Formula & System & Functional & Remark & Result \\
\hline
P6₃mc phase of ZnO with 2.08% of its zinc atoms replaced by molybdenum (8.8×10²⁰ cm⁻³) & periodically doped with neutral impurities, r2SCAN cell parameters from before doping, excluding SOC & LAK on r²SCAN geometries & not checked against measurements & mean energy of the lowest majority-spin Mo d level in the conduction band (above the valence band edge) 3.17 eV; bottom of the lowest majority-spin Mo d level in the conduction band (above the valence band edge) 3.01 eV; top of the lowest majority-spin Mo d level in the conduction band (above the valence band edge) 3.23 eV; electron filling of the lowest-lying majority-spin molybdenum d level within the conduction band 0.0 %; share on Mo of the lowest majority-spin Mo d level in the conduction band 55 % \\
SiO$_2$ layer on Si$_{0.75}$Ge$_{0.25}$(001) strained to match silicon in-plane & Si dangling bond (backed by two Si and one Ge, a centre of the Pb family) near the interface, 0.9 Å into the Si0.75Ge0.25 from interface 1, total charge 0, reaction: Si• + H2 → Si-H + H & HSE06 + transition-state theory with a kT/h prefactor & one path at one site in one model; the released atom ends up bonded, not free; this method missed its lab check & order of magnitude, log10(k/s⁻¹), of the forward rate with zero-point vibrational energy correction at 125 °C 0.6; order of magnitude, log10(k/s⁻¹), of the forward rate with zero-point vibrational energy correction at 400 °C 5.9 \\